Simulation summary

NbCu2Al (P4mm, No. 99) | r2SCAN | density of electronic states g(E) within roughly 0.2 eV on either side of the Fermi level 0.338 states/eV per atom | mean magnitude of the group velocity on the Fermi surface 6.162 10⁵ m/s | orientationally averaged unscreened plasma frequency 5.223 eV | unscreened plasma energy in the basal plane 5.460 eV | intraband plasma frequency ωp (E ∥ c) 4.713 eV | directionally averaged resistivity–mean free path product 12.24 10⁻¹⁶ Ω m²